1. Ba$_2$Au$_5$Ga(100) surface [I4mm, #107], 9.8-Å-thick slab: DFT (r2SCAN) calculated bandgap energy 0.0 eV
2. GaMoO$_4$F [P4/nmm, #129]: r2SCAN+rVV10 calculated bandgap energy 3.4 eV